First-principles data

With r²SCAN, we obtain for O substituting for N in a stack of amorphous HfO2 sandwiched between TiN(001) electrodes, with 5.2 nm⁻² of excess O (in the interfacial atomic layer of the electrode at interface 1, 1 Hf and 5 Ti nearest neighbours, areal density 8.6×10¹³ cm⁻²) (remark: one site in one model; only its sign was checked against measurements) an electron barrier shift (positive for an increase in effective work function) of -0.09 eV.